{"compound": "PtSbAs (110)", "space_group": "P21/c", "system": "8.8 Å thick film", "method": "r2SCAN meta-GGA", "average nearest-neighbor distance [angstrom]": 2.500, "distance between the top and bottom atomic planes of the slab [angstrom]": 8.385, "shortest interatomic contact [angstrom]": 2.358}
{"compound": "aluminum tetraoxycarbide (110)", "space_group": "Cmc21", "system": "9.6 Å thick film", "method": "r2SCAN meta-GGA", "average nearest-neighbor distance [angstrom]": 1.758, "distance between the top and bottom atomic planes of the slab [angstrom]": 8.189, "shortest interatomic contact [angstrom]": 1.692}
{"compound": "Sc4Ru3Fe", "space_group": "I4/mmm", "system": "(100) surface, 4.5 Å film", "method": "r2SCAN meta-GGA", "average nearest-neighbor distance [angstrom]": 2.564, "distance between the top and bottom atomic planes of the slab [angstrom]": 2.497, "shortest interatomic contact [angstrom]": 2.508}
{"compound": "InAl2PSb2 (11-20)", "space_group": "P3m1", "system": "4.3 Å thick film", "method": "HSE06 hybrid DFT", "average nearest-neighbor distance [angstrom]": 2.499, "distance between the top and bottom atomic planes of the slab [angstrom]": 3.234, "shortest interatomic contact [angstrom]": 2.293}